Simulation summary

At the DFT-r2SCAN level, Li2NaAgS2 [P-4m2] (remark: doubtful: it includes the strain energy of another functional's geometry) shows an energy of mixing from LiAgS and LiNaS in the F-43m structure of 4.652 meV/atom.